Cu5AgRu2 [P4/mmm, #123]
functional: PET-OMat-S (machine-learned potential)
heat of formation: 0.28 eV per atom

Zn3AgSc3Si2 [P-62m, #189]
functional: PET-MAD-S 1.6 (machine-learned potential)
heat of formation: -0.61 eV per atom

Zn3BeSeTe3 [R3m, #160]
functional: PBEsol+D3(BJ)
remark: doubtful: it includes the strain energy of another functional's geometry
heat of formation: -0.30 eV per atom

Sr3Ca3As4P2 [P-62m, #189]
functional: PBEsol
heat of formation: -1.08 eV per atom

WMo2Pt [P42/mmc]
functional: PBEsol
heat of formation: -0.10 eV per atom

diphosphorus triselenide (P2Se3) [P-3m1, #164]
functional: optB88-vdW
heat of formation: 0.02 eV per atom

calcium carbonate (CaCO3) [Imm2, #44]
functional: RPA@r2SCAN
heat of formation: -2.38 eV per atom
experiment: CaCO3 (phase not stated): formation enthalpy -2.5022 eV/atom (298 K, polymorph not named, listed separately from calcite)

Al4S4IClBr2 [P1, #1]
functional: LDA
remark: doubtful: it includes the strain energy of another functional's geometry
heat of formation: -1.24 eV per atom

In2AlN3 [Imm2, #44]
functional: RPA@r2SCAN
heat of formation: -0.52 eV per atom

ZrHfN [Cmmm, #65]
functional: PBEsol
heat of formation: -1.36 eV per atom

NbTa5C6 [P-62m, #189]
functional: LDA
remark: doubtful: it includes the strain energy of another functional's geometry
heat of formation: -0.14 eV per atom

Be2Zn2STe3 [P-4m2]
functional: r2SCAN
heat of formation: -0.58 eV per atom

ZnNaRb2F6 [Fm-3m, #225]
functional: r2SCAN+SOC
heat of formation: -2.64 eV per atom

Zr2CuSb3 [P-4m2, #115]
functional: PET-OMat-S (machine-learned potential)
heat of formation: -0.46 eV per atom

MoMn3 [Immm, #71]
functional: LDA
remark: doubtful: it includes the strain energy of another functional's geometry
heat of formation: 0.56 eV per atom

Ni5Fe [P-6m2, #187]
functional: PBEsol
heat of formation: 0.01 eV per atom

Al4Se3S3 [P1]
functional: r2SCAN+rVV10
heat of formation: -1.15 eV per atom

InNb4C2P [P-6m2, #187]
functional: TM
heat of formation: -0.74 eV per atom

Te4Bi3AsSe2 [Cm]
functional: rVV10
heat of formation: -0.22 eV per atom

ZnCaSi [P4/nmm, #129]
functional: HSE06
remark: doubtful: it includes the strain energy of another functional's geometry
heat of formation: -0.40 eV per atom

Pt3S4Se2 [P3m1]
functional: r2SCAN+rVV10
heat of formation: -0.48 eV per atom

PdPtGeSi [Pmn21, #31]
functional: r2SCAN
heat of formation: -0.54 eV per atom

TaIrAl [Imma]
functional: r2SCAN
heat of formation: -0.66 eV per atom

VRbF6 [R-3m, #166]
functional: HSE06
heat of formation: -2.96 eV per atom

Sn2GaSbS5 [R3m]
functional: rVV10
heat of formation: -0.48 eV per atom

BaMg2AgZn [I4mm]
functional: r2SCAN+SOC
heat of formation: -0.18 eV per atom

AlGaInSb3 [Cm, #8]
functional: SCAN
remark: doubtful: it includes the strain energy of another functional's geometry
heat of formation: -0.19 eV per atom

InB4As5 [Imm2, #44]
functional: r2SCAN+D3(BJ)-ATM
heat of formation: 0.03 eV per atom

Mg6AuZn [I4/mmm]
functional: BLYP
heat of formation: -0.22 eV per atom

Mg2TaN3 [Cmc21]
functional: BLYP
remark: doubtful: it includes the strain energy of another functional's geometry
heat of formation: -1.41 eV per atom

Hg2CuBSe4 [I-4, #82]
functional: HSE06
heat of formation: -0.25 eV per atom

Rb3AsO4 [P63]
functional: LDA
remark: doubtful: it includes the strain energy of another functional's geometry
heat of formation: -1.74 eV per atom
experiment: Rb3AsO4 (phase not stated): formation enthalpy -1669 kJ/mol (single crystal, 298.15 K)